Calculated properties

HSE06 (partly with r2SCAN force constants) + T-matrix and Boltzmann transport gives hydrogen in an interstitial position in cubic boron monophosphide (charge -1, no free-carrier scattering, 1e20 defects/cm³) (remark: the same calculation in r2SCAN missed its lab check on dopants that give free carriers; from a small supercell, whose images affect the defect strongly) a ⟨τ_ph-def⁻¹⟩ at 1.5 THz of 0.0095 ns⁻¹, a ⟨τ_ph-def⁻¹⟩ at 2 THz of 0.031 ns⁻¹, a ⟨τ_ph-def⁻¹⟩ at 3 THz of 0.19 ns⁻¹, a ⟨τ_ph-def⁻¹⟩ at 4 THz of 0.94 ns⁻¹, a ⟨τ_ph-def⁻¹⟩ at 6 THz of 71 ns⁻¹ and a ⟨τ_ph-def⁻¹⟩ at 8 THz of 93 ns⁻¹.
B3LYP-D4/C-PCM gives the third transition state in the aqueous cleavage of the Sn-O bond of Sn(OH)3-OZn(OH)(H2O)2 (a cluster model of an oxide of In, Ga, Zn or Sn, such as IGZO or ITO) by H3PO4 (3 further explicit waters, etchant at 1 mol/L, a path on which the metal first binds the new group; at this point: Sn-O breaks) a r(Sn–O_leaving) of 3.189 Å and an imag. freq. (abs. value) of 86 cm-1.
optB88-vdW//rev-vdW-DF2 predicts that the reaction PhEt* → cyclo[C(CHCH3)CHCHCHCHCH]* + H* on Mo(321) (PhEt: ethylbenzene) (remark: not checked against measurements) has a ΔE_r (each adsorbed species calculated separately) of -0.92 eV.
PBE0-D3(BJ) on r2SCAN+rVV10 geometries gives the reaction Si-N + HF → Si-F + H-N of one molecule with one Si-N bond in a-Si3N4 (at one 1.63 Å bond picked for a low transition state, with the attacked Si bonded to 4 N, and the leaving N to 2 Si at an angle of 113° to the bond) (remark: a learned potential made the glass) a calculated band gap E_g at Γ of the pristine host (no molecule present) of 4.89 eV.
LAK + Boltzmann transport with a constant mean free path predicts that Y2CoGa8 (P4/mmm) (r2SCAN structure) (remark: the same calculation in r2SCAN missed its lab check; so anisotropic that a polycrystal's value can lie far from the mean) has a normal Hall coefficient at 295 K (low field along a, negative for n-type conduction) of -3.52 ×10⁻¹⁰ m³/C, a weak-field ordinary Hall constant at 295 K for a c-axis field (positive if hole-like) of -2.98 ×10⁻¹⁰ m³/C and an ordinary ⟨R_H⟩ (295 K, B → 0, orientation average) of -3.34 ×10⁻¹⁰ m³/C.
r2SCAN-D4//ωB97X-D3(BJ) gives the process RhI(g) + e⁻ → Rh⁺(g) + I(g) + 2e⁻ (remark: not checked against measurements; includes a large, rough spin-orbit shift; an atom's spin-orbit lowering may be too small) a reaction threshold energy from thermochemistry at 0 K of 10.39 eV.
r2SCAN+rVV10 predicts that polar orthorhombic (Pca21) Hf0.5Zr0.5O2 with La on 12.5% of the cation sites and compensating vacancies on 3.12% of the O sites ((111) film at +2% biaxial strain, one quasi-random Hf14Zr14La4O62 cell) (remark: the polar phase is strongly distorted) has a volume per cation site of 35.62 Å³, an average polar anion displacement relative to the fluorite structure of 0.170 Å and an average in-plane normal stress, (σ_1 + σ_2)/2, tension positive of 5.5 GPa.
r2SCAN+rVV10 gives bare monoclinic ZrO2(-111) (remark: a thin slab's edges, which may be those of its other face) a valence band edge energy on the absolute vacuum scale of -6.85 eV and an E_C relative to E_vac of -2.73 eV.
r2SCAN-D4//ωB97X-D3(BJ) gives the gas-phase dissociation GaBr3(py) → GaBr3 + pyridine (py: pyridine) (remark: not checked against measurements) a bond cleavage energy at 0 K of 1.42 eV.
r2SCAN+rVV10 predicts that one Ti atom on free-standing monolayer 1H-MoSe2 with a vacancy of one Mo and all its six Se neighbours (where it lands) has a Bader charge on the Ti atom of 1.44 e, a μ_Ti (Hirshfeld) of 0.06 μ_B, a N↑ − N↓ of 2 μ_B, a r_min(Ti–Se) of 2.56 Å and a r_min(Ti–Mo) of 3.02 Å.
scalar-relativistic CCSD(T) predicts that an isolated pair of neutral Fe and Pb atoms (lowest electronic state found, head-on collision, by centre-of-mass energy) (remark: not checked against measurements; lacks spin-orbit coupling, which matters here) has a minimum internuclear distance at a collision energy of 1 eV of 2.020 Å, a minimum internuclear distance at a collision energy of 3 eV of 1.897 Å and a minimum internuclear distance at a collision energy of 100 eV of 1.155 Å.
r2SCAN+rVV10 gives the (21-30)-oriented 180° domain wall in InN with the wurtzite structure (an IDB* with a kink every 2½ cells, whose step moves those kinks, at -2% biaxial strain across the polar axis) (remark: not checked against measurements; one structure has almost no gap; small changes of the gap are unreliable) a calculated electronic band gap (of a single domain, on the supercell's k-mesh) of 0.02 eV, a calculated electronic band gap (with the walls, on the supercell's k-mesh) of 0.06 eV, a VBM shift relative to a single domain of 0.00 eV and a CBO relative to a single domain of 0.05 eV.